First-principles data

* La6ZnSi2 (space group Immm): r²SCAN Bader volume averaged over La sites 30.1 Å3, Bader volume averaged over Zn sites 35.1 Å3, Bader volume averaged over Si sites 28.9 Å3
* Ba2NbO3N (space group Immm): r²SCAN Bader volume averaged over Ba sites 23.8 Å3, Bader volume averaged over Nb sites 9.2 Å3, Bader volume averaged over O sites 14.5 Å3, Bader volume averaged over N sites 13.6 Å3
* Eu2CuGe4O12 (space group P-1): r2SCAN+U Bader volume averaged over Eu sites 15.3 Å3, Bader volume averaged over Cu sites 10.7 Å3, Bader volume averaged over Ge sites 7.9 Å3, Bader volume averaged over O sites 15.5 Å3
* Sc2Mn3Si (space group C2): r²SCAN Bader volume averaged over Sc sites 11.9 Å3, Bader volume averaged over Mn sites 17.7 Å3, Bader volume averaged over Si sites 21.7 Å3
* TiTa2Te4Se2 (space group P3m1): r2SCAN+rVV10 Bader volume averaged over Ti sites 10.4 Å3, Bader volume averaged over Ta sites 15.8 Å3, Bader volume averaged over Te sites 33.3 Å3, Bader volume averaged over Se sites 31.9 Å3
* BaSn6Bi2 (space group C2/m): r2SCAN+rVV10 Bader volume averaged over Ba sites 27.9 Å3, Bader volume averaged over Sn sites 30.5 Å3, Bader volume averaged over Bi sites 35.9 Å3
* TiCu6Al6 (space group Immm): r²SCAN Bader volume averaged over Ti sites 12.5 Å3, Bader volume averaged over Cu sites 16.7 Å3, Bader volume averaged over Al sites 10.5 Å3
* Fr2CeCl6 (space group P-3m1): r2SCAN+U Bader volume averaged over Fr sites 43.2 Å3, Bader volume averaged over Ce sites 17.5 Å3, Bader volume averaged over Cl sites 34.3 Å3
* Nb5Ge3 (space group I4/mcm): r²SCAN Bader volume averaged over Nb sites 15.9 Å3, Bader volume averaged over Ge sites 18.2 Å3
* La6Sn3O2 (space group I4/mmm): r²SCAN Bader volume averaged over La sites 24.9 Å3, Bader volume averaged over Sn sites 47.9 Å3, Bader volume averaged over O sites 14.5 Å3
* SrPt (space group Pnma): r²SCAN Bader volume averaged over Sr sites 19.5 Å3, Bader volume averaged over Pt sites 33.3 Å3
* C2H12F5N6Sb (space group C2/m): r2SCAN+rVV10 Bader volume averaged over Sb sites 20.1 Å3, Bader volume averaged over C sites 4.3 Å3, Bader volume averaged over N sites 17.3 Å3, Bader volume averaged over H sites 2.6 Å3, Bader volume averaged over F sites 15.3 Å3
* NaGdCr2O8 (space group I-4m2): r²SCAN Bader volume averaged over Na sites 7.8 Å3, Bader volume averaged over Gd sites 14.1 Å3, Bader volume averaged over Cr sites 7.0 Å3, Bader volume averaged over O sites 15.7 Å3
* AgHg3Cl8 (space group P-1): r2SCAN+rVV10 Bader volume averaged over Ag sites 17.2 Å3, Bader volume averaged over Hg sites 20.9 Å3, Bader volume averaged over Cl sites 28.5 Å3
* Ba2Pd6AuB (space group R-3m): r²SCAN Bader volume averaged over Ba sites 24.9 Å3, Bader volume averaged over Pd sites 20.0 Å3, Bader volume averaged over Au sites 24.2 Å3, Bader volume averaged over B sites 6.4 Å3
* DyCoSi2 (space group Cmcm): r²SCAN Bader volume averaged over Dy sites 15.7 Å3, Bader volume averaged over Co sites 14.7 Å3, Bader volume averaged over Si sites 16.8 Å3
* BaSr2Zn2Ga2 (space group R-3m): r2SCAN+rVV10 Bader volume averaged over Ba sites 29.9 Å3, Bader volume averaged over Sr sites 33.1 Å3, Bader volume averaged over Zn sites 26.3 Å3, Bader volume averaged over Ga sites 35.9 Å3
* BaAc2TiN4 (space group Cmcm): r²SCAN Bader volume averaged over Ba sites 27.6 Å3, Bader volume averaged over Ac sites 23.3 Å3, Bader volume averaged over Ti sites 9.2 Å3, Bader volume averaged over N sites 18.8 Å3
* wurtz-stannite AgCd2GaSe4: r2SCAN+rVV10 Bader volume averaged over Ag sites 23.8 Å3, Bader volume averaged over Cd sites 21.8 Å3, Bader volume averaged over Ga sites 14.6 Å3, Bader volume averaged over Se sites 32.4 Å3
* Ba4SbP (space group P4/mmm): r2SCAN+rVV10 Bader volume averaged over Ba sites 33.9 Å3, Bader volume averaged over Sb sites 64.5 Å3, Bader volume averaged over P sites 44.3 Å3
* 4H-BaCrO3 (space group P63/mmc): r2SCAN+U Bader volume averaged over Ba sites 21.2 Å3, Bader volume averaged over Cr sites 6.8 Å3, Bader volume averaged over O sites 12.1 Å3
* Ba2LuAlSe5 (space group P-1): r2SCAN+rVV10 Bader volume averaged over Ba sites 26.9 Å3, Bader volume averaged over Lu sites 15.0 Å3, Bader volume averaged over Al sites 5.8 Å3, Bader volume averaged over Se sites 36.7 Å3
* Na2Nb3Cl9 (space group C2/m): r²SCAN Bader volume averaged over Na sites 11.2 Å3, Bader volume averaged over Nb sites 13.8 Å3, Bader volume averaged over Cl sites 29.6 Å3
* Ca2Pd3Ge (space group R-3m): r²SCAN Bader volume averaged over Ca sites 13.5 Å3, Bader volume averaged over Pd sites 21.9 Å3, Bader volume averaged over Ge sites 19.5 Å3